Simulation summary

Within HSE06, orthorhombic InYBa2Te5 (Cmc21) is found to have a magnetization M of 0.00 Bohr magnetons per atom.

Within PBEsol, tetragonal Co8Ge (I4/mmm) is found to have a magnetization M of 1.24 Bohr magnetons per atom.